DFT results

## amorphous In-Ga-Zn oxide (In:Ga:Zn = 3:1:1), In atom (bonded to 5 O; 3.37 Å from the defect) at an O vacancy (charge +2; the missing O was bonded to 2 In and 1 Ga; nearest metals Ga at 1.7 Å, In at 2.1 Å, In at 2.3 Å, In at 3.2 Å and Ga at 3.3 Å)
LAK on r²SCAN geometries results
remark: such values missed their lab check, which had only other elements; a learned potential made the glass
quadrupole coupling C_Q of ¹¹⁵In: -181 MHz

## amorphous 3:2:1 indium-gallium-zinc oxide, In atom (bonded to 6 O; 3.42 Å from the defect) at interstitial H (charge +1; as a hydroxyl; nearest metals Ga at 2.4 Å, In at 2.5 Å, In at 2.8 Å, In at 2.9 Å and In at 3.0 Å)
LAK on r²SCAN geometries results
remark: such values missed their lab check, which had only other elements; a learned potential made the glass
quadrupole coupling C_Q of ¹¹⁵In: 185 MHz

## indium zinc oxide (amorphous, 5 In per 1 Zn), In atom (bonded to 6 O; 2.96 Å from the defect) at interstitial H (charge -1; as H on metal; nearest metals In at 1.8 Å, In at 1.9 Å, In at 3.0 Å, In at 3.5 Å and Zn at 3.6 Å)
LAK on r²SCAN geometries results
remark: such values missed their lab check, which had only other elements; a learned potential made the glass; usually not the lowest form at this charge
quadrupole coupling C_Q of ¹¹⁵In: -231 MHz

## amorphous 1:4:1 indium-gallium-zinc oxide, In atom (bonded to 5 O; 2.91 Å from the defect) at interstitial H (charge -1; as a hydroxyl; nearest metals Ga at 2.5 Å, Ga at 2.5 Å, Ga at 2.7 Å, Ga at 2.9 Å and Zn at 2.9 Å)
r²SCAN results
remark: such values missed their lab check, which had only other elements; a learned potential made the glass; metals trap two of the electrons, and in HSE06 such forms are almost never as stable as charge +1; includes a lasting rearrangement of the glass
quadrupole coupling C_Q of ¹¹⁵In: -239 MHz
field-gradient asymmetry η: 0.32

## indium zinc oxide (amorphous, 2 In per 1 Zn), In atom (bonded to 4 O; to 5 O without the defect; 2.37 Å from the defect) at an O vacancy (charge +2; the missing O was bonded to 4 In; nearest metals In at 2.4 Å, In at 2.5 Å, In at 2.5 Å, In at 2.7 Å and Zn at 3.5 Å)
r²SCAN results
remark: such values missed their lab check, which had only other elements; a learned potential made the glass
quadrupole coupling C_Q of ¹¹⁵In: 172 MHz
field-gradient asymmetry η: 0.76

## indium gallium oxide (amorphous, 2 In per 1 Ga), In atom (bonded to 5 O and 1 H; to 5 O without the defect; 1.88 Å from the defect) at interstitial H (charge -1; as H on metal; nearest metals Ga at 1.8 Å, In at 1.9 Å, Ga at 2.5 Å, Ga at 2.9 Å and Ga at 3.1 Å)
r²SCAN results
remark: such values missed their lab check, which had only other elements; a learned potential made the glass; usually not the lowest form at this charge
quadrupole coupling C_Q of ¹¹⁵In: 288 MHz
field-gradient asymmetry η: 0.32

## amorphous 1:3:2 indium-gallium-zinc oxide, In atom (bonded to 5 O; 3.70 Å from the defect) at interstitial H (charge +1; as a hydroxyl; nearest metals Ga at 2.5 Å, Ga at 2.5 Å, Ga at 3.3 Å, Zn at 3.4 Å and Ga at 3.5 Å)
HSE06 on r²SCAN geometries results
remark: such values missed their lab check, which had only other elements; a learned potential made the glass
quadrupole coupling C_Q of ¹¹⁵In: -320 MHz

## indium zinc oxide (amorphous, 1 In per 1 Zn), In atom (bonded to 5 O at 2.09 to 2.35 Å), defect-free, melt-quenched sample 6
HSE06 on r²SCAN geometries results
remark: such values missed their lab check, which had only other elements; a learned potential made the glass
quadrupole coupling C_Q of ¹¹⁵In: -137 MHz

## amorphous In-Ga-Zn oxide (In:Ga:Zn = 2:1:2), In atom (bonded to 5 O; 2.42 Å from the defect) at an O vacancy with one H 3.5 Å away (charge -1; as H on metal; the missing O was bonded to 1 In, 1 Ga and 1 Zn; the metals nearest to the vacant site are Zn at 1.7 Å, In at 1.9 Å, In at 2.4 Å, Zn at 3.3 Å and In at 3.4 Å)
HSE06 on r²SCAN geometries results
remark: such values missed their lab check, which had only other elements; a learned potential made the glass; it may ionize in a larger cell; metals trap two of the electrons, and in HSE06 such forms are almost never as stable as charge +1
quadrupole coupling C_Q of ¹¹⁵In: 273 MHz

## amorphous 2:1:3 indium-gallium-zinc oxide, In atom (bonded to 5 O; 2.32 Å from the defect) at interstitial H (charge -1; as a hydroxyl; nearest metals In at 2.3 Å, In at 2.5 Å, Zn at 2.5 Å, Zn at 2.6 Å and Zn at 2.7 Å)
HSE06 on r²SCAN geometries results
remark: such values missed their lab check, which had only other elements; a learned potential made the glass; metals trap two of the electrons, and in HSE06 such forms are almost never as stable as charge +1
quadrupole coupling C_Q of ¹¹⁵In: 134 MHz

## indium zinc oxide (amorphous, 1 In per 3 Zn), In atom (bonded to 6 O; 3.34 Å from the defect) at an O vacancy with one H 2.1 Å away (charge -1; as H on metal; the missing O was bonded to 2 In and 2 Zn; the metals nearest to the vacant site are Zn at 1.7 Å, In at 2.0 Å, Zn at 2.3 Å, In at 2.6 Å and Zn at 2.6 Å)
LAK on r²SCAN geometries results
remark: such values missed their lab check, which had only other elements; a learned potential made the glass; it may ionize in a larger cell; metals trap two of the electrons, and in HSE06 such forms are almost never as stable as charge +1
quadrupole coupling C_Q of ¹¹⁵In: 131 MHz

## amorphous 4:1:1 indium-gallium-zinc oxide, In atom (bonded to 6 O at 2.13 to 2.53 Å), defect-free, melt-quenched sample 7
r²SCAN results
remark: such values missed their lab check, which had only other elements; a learned potential made the glass
quadrupole coupling C_Q of ¹¹⁵In: 169 MHz
field-gradient asymmetry η: 0.73

## indium gallium oxide (amorphous, 1 In per 5 Ga), In atom (bonded to 7 O; to 6 O without the defect; 3.41 Å from the defect) at an O vacancy with two H 3.9 and 4.1 Å away (charge 0; as two H on metals; the missing O was bonded to 3 Ga; the metals nearest to the vacant site are Ga at 2.1 Å, Ga at 2.1 Å, Ga at 2.8 Å, Ga at 2.9 Å and Ga at 2.9 Å)
HSE06 on r²SCAN geometries results
remark: such values missed their lab check, which had only other elements; a learned potential made the glass; includes a lasting rearrangement of the glass; the sign means little, as η is near 1
quadrupole coupling C_Q of ¹¹⁵In: 195 MHz

## indium gallium oxide (amorphous, 1 In per 2 Ga), In atom (bonded to 5 O; 3.65 Å from the defect) at an O vacancy holding two H (charge 0; as two H on metals; the missing O was bonded to 1 In and 2 Ga; nearest metals Ga at 2.0 Å, Ga at 2.2 Å, In at 2.3 Å, Ga at 2.8 Å and Ga at 3.5 Å)
HSE06 on r²SCAN geometries results
remark: such values missed their lab check, which had only other elements; a learned potential made the glass
quadrupole coupling C_Q of ¹¹⁵In: 338 MHz

## amorphous 5:1:6 indium-gallium-zinc oxide, In atom (bonded to 6 O; 3.63 Å from the defect) at an O vacancy holding two H (charge 0; as two H on metals; the missing O was bonded to 1 In and 2 Zn; nearest metals Zn at 1.9 Å, In at 2.1 Å, Zn at 2.1 Å, Zn at 2.8 Å and Zn at 3.0 Å)
HSE06 on r²SCAN geometries results
remark: such values missed their lab check, which had only other elements; a learned potential made the glass; includes a lasting rearrangement of the glass
quadrupole coupling C_Q of ¹¹⁵In: -107 MHz

## indium gallium oxide (amorphous, 3 In per 1 Ga), In atom (bonded to 6 O; 3.49 Å from the defect) at an O vacancy (charge 0; the missing O was bonded to 2 In and 1 Ga; nearest metals In at 1.9 Å, In at 2.1 Å, Ga at 2.1 Å, In at 3.4 Å and In at 3.5 Å)
HSE06 on r²SCAN geometries results
remark: such values missed their lab check, which had only other elements; a learned potential made the glass; it may ionize in a larger cell; the sign means little, as η is near 1
quadrupole coupling C_Q of ¹¹⁵In: 181 MHz

## amorphous 2:1:1 indium-gallium-zinc oxide, In atom (bonded to 5 O and 1 H; to 5 O without the defect; 1.98 Å from the defect) at an O vacancy holding one H (charge -1; as H on metal; the missing O was bonded to 1 In, 1 Ga and 1 Zn; nearest metals Ga at 1.5 Å, In at 1.8 Å, Zn at 2.1 Å, In at 3.6 Å and In at 3.6 Å)
HSE06 on r²SCAN geometries results
remark: such values missed their lab check, which had only other elements; a learned potential made the glass; it may ionize in a larger cell; metals trap two of the electrons, and in HSE06 such forms are almost never as stable as charge +1
quadrupole coupling C_Q of ¹¹⁵In: 225 MHz

## indium gallium oxide (amorphous, 1 In per 1 Ga), In atom (bonded to 6 O at 2.07 to 2.45 Å), defect-free, melt-quenched sample 7
r²SCAN results
remark: such values missed their lab check, which had only other elements; a learned potential made the glass
quadrupole coupling C_Q of ¹¹⁵In: 209 MHz
field-gradient asymmetry η: 0.64

## indium zinc oxide (amorphous, 1 In per 2 Zn), In atom (bonded to 6 O; 2.94 Å from the defect) at interstitial H (charge -1; as H on metal; nearest metals Zn at 1.6 Å, Zn at 1.8 Å, Zn at 2.5 Å, In at 2.9 Å and Zn at 3.3 Å)
HSE06 on r²SCAN geometries results
remark: such values missed their lab check, which had only other elements; a learned potential made the glass; usually not the lowest form at this charge
quadrupole coupling C_Q of ¹¹⁵In: 237 MHz

## amorphous In2O3, In atom (neighbours O at 2.08, 2.19, 2.20, 2.24 and 2.29 Å; H at 1.90 Å; nearest metal In at 3.18 Å; 1.9 Å from the defect) at interstitial H (charge -1; as H on metal; nearest metals In at 1.9 Å, In at 2.0 Å, In at 2.9 Å, In at 3.3 Å and In at 3.4 Å)
HSE06 on r²SCAN geometries results
remark: such values missed their lab check, which had only other elements; a learned potential made the glass; the structure isn't a minimum in HSE06; usually not the lowest form at this charge
quadrupole coupling C_Q of ¹¹⁵In: -230 MHz
field-gradient asymmetry η: 0.56

## amorphous In-Ga-Zn oxide (In:Ga:Zn = 2:3:1), In atom (bonded to 5 O; 2.28 Å from the defect) at an O vacancy (charge 0; the missing O was bonded to 2 In, 1 Ga and 1 Zn; nearest metals Zn at 1.4 Å, In at 1.8 Å, In at 2.3 Å, Ga at 2.7 Å and Ga at 3.8 Å)
r²SCAN results
remark: such values missed their lab check, which had only other elements; a learned potential made the glass
quadrupole coupling C_Q of ¹¹⁵In: 208 MHz
field-gradient asymmetry η: 0.77